First-principles data

Formula; Space group; System; Theory; Remark; ΔE relative to the FM-initialised state [meV per Cr atom]
CrN2W; No. 160; 120° spin-spiral state; LDA; doubtful: it includes the strain energy of another functional's geometry; -66.56
CrPd6Zn; P4/mmm; spins 120° spiral; AM05; doubtful; -37.02
CrRh2Se4; No. 12; ↑↑↓ spin order; LDA; doubtful; -43.02
CrN4NbTi2; No. 8; ↑↑↓ spin order; BLYP; doubtful: it includes the strain energy of another functional's geometry; 46.05
HfCrAl6; P4/mmm; spins 120° spiral; r²SCAN; doubtful; 160.2
CrOPSi; No. 26; 90° spin-spiral state; PBEsol; doubtful; -77.15
CrNi3Te4; No. 160; 120° spin-spiral state; AM05; doubtful: it includes the strain energy of another functional's geometry; 17.34
Cr2Al; P-3m1; spins 120° spiral; LDA; doubtful: it includes the strain energy of another functional's geometry; -0.016
CrO4Pd; No. 65; ↑↑↓ spin order; LDA; doubtful: it includes the strain energy of another functional's geometry; 9.536
BaCrF6; No. 225; 120° spin-spiral state; LDA; doubtful: it includes the strain energy of another functional's geometry; 3.894